When orthorhombic Ca$_4$P$_2$Se in Cmcm is calculated with DFT (r2SCAN), the heat of formation is -1.6 eV/atom.

When trigonal CuC$_5$ in P$\bar{3}$m1 is calculated with r²SCAN+rVV10, the heat of formation is 0.1 eV/atom.

We ran DFT (r2SCAN) on ZrFeBi in F-43m and found that its heat of formation is -0.1 eV/atom.

When tetragonal LaCo$_2$B$_2$ in I4/mmm is calculated with DFT (r2SCAN), the heat of formation is -0.4 eV/atom.